Calculated properties

La3Ni2RhSn3 (P-62m) | r2SCAN meta-GGA | formation enthalpy -0.74 eV/atom
GaIr2LaTi (I-4m2) | r2SCAN meta-GGA | formation enthalpy -0.86 eV/atom
Hf15SiO32 (P1) | r2SCAN meta-GGA | formation enthalpy -3.69 eV/atom
Ba2Ca2Ga3 (C2/m) | r2SCAN meta-GGA | formation enthalpy -0.36 eV/atom